Computed values

Compound; System; Functional; Remark; Computed band gap (counting any defect levels) [eV]
tetragonal (P42/nmc) HfO2 with Dy on 6.25% of the cation sites and compensating vacancies on 1.56% of the O sites; stress-free, one quasi-random Hf30Dy2O63 cell; DFT-HSE06; "not checked against measurements; the tetragonal cell is distorted, and is tetragonal only on average; 4f levels left out"; 6.1